(1 1 0) IrCrTi2 surface [Fm-3m], t_film = 4.3 Å | DFT-PBEsol | surface energy σ: 2.6 J/m^2
(10-10) HfN surface [P63/mmc], t_film = 8.1 Å | MACE-MPA-0 (machine-learned potential) | surface energy σ: 1.8 J/m^2
IrCo4Ni2 [R3m], (11-20) surface, 3.8 Å film | DFT-PBEsol | surface energy σ: 2.8 J/m^2
(0 0 1) VTiGe surface [I4/mmm], t_film = 20.8 Å | DFT (LDA) (remark: doubtful: it includes the strain energy of another functional's geometry) | surface energy σ: 1.8 J/m^2